Computed values

rutile-phase TiO$_2$, P42/mnm film in (100) orientation, strained 0% along both in-plane directions by r2SCAN+rVV10 (remark: not checked against measurements) -> mean bond length of Ti 1.954 Å, shortest bond of Ti 1.945 Å, effective coordination number of Ti 6, largest displacement of Ti from its ideal site 0.00 Å, largest displacement of O from its ideal site 0.00 Å
rutile TiO$_2$ supercell (8 formula units) with 1 Y substituting for Ti and 1 F for O, lowest-energy configuration in the search, zero-stress geometry, symmetry Cm by r2SCAN+rVV10 (remark: not checked against measurements) -> mean bond length of Ti 1.934 Å, shortest bond of Ti 1.822 Å, effective coordination number of Ti 5.4, largest displacement of Ti from its ideal site 0.27 Å, mean bond length of Y 2.202 Å, shortest bond of Y 2.166 Å